First-principles data

At the HSE06 level, near-interface O vacancy in SiO$_2$/GaN(1-100) (a-SiO$_2$ side, 1.5 Å from interface 1, site with 2 Si nearest neighbors) (remark: one site in one model; this method missed its lab check) shows an isotropic 29Si hyperfine parameter at the most spin-polarized atom in charge state +1 of -373.4 MHz.